DFT results

At the r²SCAN+U level, triclinic lithium barium neptunium fluoride LiBaNpF8 (space group P1) shows a sizes of spin moments (with spin-orbit coupling, Np) of 1.61 μB and a net spin moment (with spin-orbit coupling) of 1.86 μB per formula unit.
According to r2SCAN, orthorhombic platinum aluminum chromium oxide Pt2AlCrO8 (space group Immm) has a sizes of spin moments (with spin-orbit coupling, Cr) of 1.68 μB and a net spin moment (with spin-orbit coupling) of 1.29 μB per formula unit.
At the r²SCAN+rVV10 level, Tl2PaU2S6 (space group C2/m) shows a sizes of spin moments (with spin-orbit coupling, Pa) of 0.89 μB and a sizes of spin moments (with spin-orbit coupling, U) of 2.31 μB.
According to r²SCAN+rVV10, monoclinic potassium sodium uranium sulfide K3NaU2S6 (space group C2/m) has a sizes of spin moments (with spin-orbit coupling, U) of 1.80 μB and a net spin moment (with spin-orbit coupling) of 3.76 μB per formula unit.